Simulation summary

A-La₂O₃, Hf_La–Hf_La complex, global-minimum configuration found for each charge state by HSE06 (remark: depends on the cell's size; not checked against measurements) => lowest principal value of the elastic dipole (positive if it expands the crystal) (charge -2, Fermi level at the valence band top) -3.3 eV, middle principal value of the elastic dipole (positive if it expands the crystal) (charge -2, Fermi level at the valence band top) 3.6 eV, highest principal value of the elastic dipole (positive if it expands the crystal) (charge -2, Fermi level at the valence band top) 8.5 eV
HfZrO₄ (#7), Al_Hf–Ta_Hf complex, ordered alloy, ground-state structure in each charge state by r²SCAN (remark: the supercell may bias an open shell's anisotropy; not checked against measurements) => lowest principal value of the elastic dipole (positive if it expands the crystal) (charge -1, Fermi level at the valence band top) -8.7 eV, middle principal value of the elastic dipole (positive if it expands the crystal) (charge -1, Fermi level at the valence band top) -7.1 eV, highest principal value of the elastic dipole (positive if it expands the crystal) (charge -1, Fermi level at the valence band top) 1.7 eV
β-Ga₂O₃, Hf_Ga–Zn_Ga complex, global-minimum configuration found for each charge state by r²SCAN (remark: the supercell may bias an open shell's anisotropy; not checked against measurements) => lowest principal value of the elastic dipole (positive if it expands the crystal) (charge +1, Fermi level at the valence band top) 8.9 eV, middle principal value of the elastic dipole (positive if it expands the crystal) (charge +1, Fermi level at the valence band top) 12.6 eV, highest principal value of the elastic dipole (positive if it expands the crystal) (charge +1, Fermi level at the valence band top) 13.7 eV
beta-Si₃N₄, C_N–C_Si complex, global-minimum configuration found for each charge state by r²SCAN (remark: not checked against measurements) => lowest principal value of the elastic dipole (positive if it expands the crystal) (charge -3, Fermi level at the valence band top) -1.3 eV, middle principal value of the elastic dipole (positive if it expands the crystal) (charge -3, Fermi level at the valence band top) 11.8 eV, highest principal value of the elastic dipole (positive if it expands the crystal) (charge -3, Fermi level at the valence band top) 14.7 eV